Q: What does r2SCAN meta-GGA give for BiXeF7 in P21/m?
A: The calculated smallest valence-to-conduction band separation at the same k-point is 3.12 eV.